{"compound": "Cu1 Rb2 Se4 Ta1", "space_group": "Fddd, No. 70", "method": "DFT-PBE", "ΔHf [eV/atom]": -0.97}
{"compound": "Mn1 O4 V1", "space_group": "I41md, No. 109", "method": "r2SCAN+rVV10", "ΔHf [eV/atom]": -2.40}
{"compound": "ScNiIr2B", "space_group": "P4/mbm", "method": "DFT (r2SCAN)", "largest atomic magnetic moment [Bohr magnetons]": 0.95, "magnetization [T]": 0.17, "absolute DOS spin polarization at EF [%]": 1, "energy change from FM to the most stable non-FM ordering [meV per magnetic atom]": 24}
{"compound": "Lu1 Pb1 Pd2", "space_group": "P63/mmc, No. 194", "method": "DFT (r2SCAN)", "D_calc [g cm⁻³]": 12.13, "energy above the lowest-energy combination of other phases [meV per atom]": 31, "cohesive energy per atom [eV/atom]": 4.53, "density of states at the Fermi energy [per eV per atom]": 0.45}
{"compound": "As2 Mg1 Zn2", "space_group": "P-3m1, No. 164", "method": "DFT (r2SCAN)", "atomic volume [Å3/atom]": 19.0}
{"compound": "CsAs4O6F", "space_group": "C2/m", "method": "r2SCAN+rVV10", "calculated band gap [eV]": 3.51}
{"compound": "Pt1 Sc2", "space_group": "Pnma, No. 62", "method": "DFT-PBE", "ΔHf [eV/atom]": -0.97}
{"compound": "Re1 Si1 Ti1", "space_group": "P-62m, No. 189", "method": "DFT (r2SCAN)", "ΔHf [eV/atom]": -0.79}